{"compound": "orthorhombic Cs4Cu3Ag", "space_group": "Pmm2", "method": "HSE06", "energy of formation [eV/atom]": 0.26}
{"compound": "MgHg3S4", "space_group": "C2/m", "method": "LC-ωPBE", "remark": "without LO-TO splitting", "top optical phonon [cm-1]": 383}
{"compound": "monoclinic ordered Ga0.5Sc0.5N", "space_group": "C2/m", "method": "PBEsol", "volume [Å³/atom]": 10.4}
{"compound": "cubic RhNi7", "space_group": "Fm-3m", "method": "r2SCAN", "volume [Å³/atom]": 11.1}